compound; symmetry; system; experiment; theory; remark; K_0 [GPa]
Ba2PtCuSb2; P-6m2, #187; -; -; MACE-MPA-0 (machine-learned potential); -; 49
CsCuSe; P63/mmc, #194; -; -; r2SCAN; -; 38
Cs2AuP; Cmcm, #63; -; -; SevenNet-0 (machine-learned potential); doubtful: it relaxed to a cell whose proportions differ from the given one's by over 8%; 14
cubic perovskite barium bismuth oxide; -; at 2 GPa; BaBiO3 (C2/m): bulk modulus = 157 GPa (high-pressure X-ray diffraction); vdW-DF2; -; 105
V12SnAs3; Fm-3, #202; -; -; PET-MAD-S 1.6 (machine-learned potential); -; 186
Sr2GeO4; I4/mmm; -; -; rigid-ion Morse (force field); -; 130
TaW3Cu2; Cmmm, #65; -; -; MACE-MPA-0 (machine-learned potential); -; 209
Ag2BiAsSe4; Imma, #74; -; -; SevenNet-l3i5 (machine-learned potential); -; 61
SrCoCuZn; R3m, #160; -; -; MACE-MPA-0 (machine-learned potential); -; 50
cubic perovskite barium metasilicate; Pm-3m, #221; -; -; GAM; -; 162
Fe2Pd5; Immm; -; -; EAM (force field); -; 194
ZnFeIr2; Fm-3m; -; -; PBEsol; -; 259
BeSnPSb; Cc; -; -; PBEsol; -; 63
LaHfP2; R-3m, #166; -; -; r2SCAN; -; 110
D03 triiron silicide; -; -; -; PBEsol; -; 227
SrPdBr6; R-3, #148; -; -; PBEsol; -; 27
Ga2CuAgO4; P-6m2; -; -; MACE-MPA-0 (machine-learned potential); -; 134
KZnN3O6; R3, #146; -; -; PBEsol; -; 35
LaZn4Ga2; Cmmm, #65; -; -; HSE06; -; 73
RbHgTlCl6; P312; on the lattice of CsHgTlCl6; -; PBEsol; -; 11
RaCd2P2; P-3m1, #164; -; -; PET-MAD-S 1.6 (machine-learned potential); -; 50
niobium(IV) oxide (NbO2); I41/amd, #141; -; NbO2 (tetragonal, I41/a): bulk modulus = 234.55 GPa (298 K, isothermal, Hill average from single-crystal constants, ultrasonic pulse); PET-OMat-S (machine-learned potential); -; 175
Pt8Zr; I4/mmm; -; -; EAM (force field); -; 205
MnCo2Pd9; P4/mmm, #123; at the lattice parameters of MnCo2Ni9; -; r2SCAN; -; 639